Calculated properties

PET-MAD-S 1.6 (machine-learned potential) run on rhombohedral Cd5PbSSe5 (space group R3, No. 146) finished: heat of formation = -0.69 eV atom⁻¹
r²SCAN run on orthorhombic BaNiO2 (space group Cmcm, No. 63), +2.4% shear strain between [001] and [010] finished: strain energy E_s = 0.659 meV/atom, shear stress σ_s = 0.558 GPa